First-principles data

compound  symmetry  system  theory  remark  result
MgTi  P4/nmm  -  r²SCAN  -  D(E) averaged from about 0.4 eV below to about 0.4 eV above E_F 0.615 states/eV per atom
YWO4  C2/c  neutral O vacancy defect (3-fold site), 24-atom simulation cell  r²SCAN  doubtful: the average over energy may be far from the value at the Fermi level itself, and can even change the other way  D(E) averaged from about 0.4 eV below to about 0.4 eV above E_F 0.243 states/eV per atom
Sr4As3PF4  Cm  -  r²SCAN  -  D(E) averaged from about 0.4 eV below to about 0.4 eV above E_F 0.156 states/eV per atom; energy relative to the composition-weighted average of SrAsF and SrPF in their Cmcm forms 3.733 meV atom⁻¹
BaLaPd2As2  P-3m1  -  AM05  -  D(E) averaged from about 0.4 eV below to about 0.4 eV above E_F 0.379 states/eV per atom